First-principles data

1. Rh2TeO6 (space group P42/mnm): r2SCAN + spin-orbit coupling energy separation of the spin-split valence bands 0.00 meV, k-linear spin-splitting coefficient of the valence band 0.00 eV Å, spin splitting of the conduction band 0.00 meV, coefficient α of the linear-in-k spin splitting in the conduction band 0.00 eV Å
2. calcium chromite (CaCr2O4) (space group Cmcm): r2SCAN+U Cr 3d orbital occupancy per atom 4.1, occupied Cr 3d band center relative to the valence band maximum -2.49 eV, O 2p orbital occupancy per atom 5.1, occupied O 2p band center relative to the valence band maximum -3.51 eV
3. Cs2CdBiH (space group P21/m): r2SCAN+rVV10 hull distance 19 meV atom⁻¹, cohesive energy per atom 1.95 eV atom⁻¹, calculated density 5.07 g/cm³, formation energy with SOC -0.386 eV atom⁻¹
4. Y4BS3 (space group Cmmm): r²SCAN stiffness coefficient c44 51.9 GPa, stiffness coefficient c55 88.7 GPa, stiffness coefficient c66 52.0 GPa
5. AuNiSr2P2 (space group P-6m2): r²SCAN modulus of rigidity (G) 40.8 GPa, Young's modulus E 104 GPa, Poisson's ratio 0.28, calculated density 6.30 g/cm³, bulk modulus (K) 74.7 GPa, universal elastic anisotropy (AU) 0.20
6. Zr12HfMg3 (space group P4/mmm): r²SCAN ⟨V_Bader⟩(Mg) 6.8 Å^3, ⟨V_Bader⟩(Hf) 25.0 Å^3, ⟨V_Bader⟩(Zr) 26.5 Å^3
7. GaZn3La (space group I4mm): r²SCAN position of the reflectivity dip 690 nm, reflectivity at the dip 51 %
8. Pt13Ni2La3 (space group P6/mmm): r²SCAN average QTAIM charge of La 1.78 e, average QTAIM charge of Ni 0.16 e, average QTAIM charge of Pt -0.43 e
9. In3Ir2La3 (space group C2/m): r²SCAN distance between the nearest iridium and indium atoms 2.70 Å, distance between the nearest lanthanum and iridium atoms 2.73 Å, distance between the nearest lanthanum and indium atoms 3.30 Å, nearest-neighbour spacing d(In–In) 3.39 Å
10. ScBaHO2 (space group P3221): r²SCAN Ba 5p orbital occupancy per atom 5.9, occupied Ba 5p band center relative to the valence band maximum -10.92 eV, Sc 3d orbital occupancy per atom 1.4, occupied Sc 3d band center relative to the valence band maximum -2.07 eV, O 2p orbital occupancy per atom 5.1, occupied O 2p band center relative to the valence band maximum -1.72 eV
11. GaCuRbF6 (space group C2): r²SCAN volume 16 Å^3/atom
12. La4In2S (space group C2/m): r²SCAN magnetization M 0.0 μ_B/atom
13. C9H6EuN3O7 (space group P-1): r2SCAN+rVV10 Eu 5d orbital occupancy per atom 1.1, occupied Eu 5d band center relative to the valence band maximum -4.43 eV, Eu 4f orbital occupancy per atom 6.2, occupied Eu 4f band center relative to the valence band maximum -1.07 eV, C 2p orbital occupancy per atom 2.2, occupied C 2p band center relative to the valence band maximum -5.72 eV
14. BiAg3Y2S6 (space group C2/m): r²SCAN ⟨V_Bader⟩(Ag) 19.0 Å^3, ⟨V_Bader⟩(Y) 14.4 Å^3, ⟨V_Bader⟩(Bi) 21.2 Å^3, ⟨V_Bader⟩(S) 25.6 Å^3
15. Na2PbGeCl6 (space group R3): HSE06 calculated smallest direct gap 4.24 eV, calculated E_gap with SO coupling 3.55 eV, calculated lowest direct bandgap including spin-orbit interaction 3.58 eV
16. Be6Cu6Ti (space group Immm): r²SCAN nearest-neighbour spacing d(Be–Be) 2.17 Å, distance between the nearest copper and beryllium atoms 2.28 Å, distance between the nearest titanium and copper atoms 2.63 Å